bare Ru(0001) versus amorphous HfO2 with 6.7 OH per nm², initial uptake of HfI4 with no inhibitor, precursor at 10 Pa; transition-state theory on rev-vdW-DF2//r2SCAN+rVV10 (no better than guessing on published processes) (remark: this method missed its lab check on sticking probabilities; first steps on ideal surfaces, not a film's selectivity; one patch of a glass that a learned potential made; this approach missed its lab check on selectivity; uptake on HfO2 may be too high; uptake on Ru(0001) may be too high); log10 of the uptake selectivity for Ru(0001) over HfO₂ (ratio of rates) at 150 °C: 0.0; log10 of the uptake selectivity for Ru(0001) over HfO₂ (ratio of rates) at 250 °C: 0.0; log10 of the uptake selectivity for Ru(0001) over HfO₂ (ratio of rates) at 350 °C: 0.0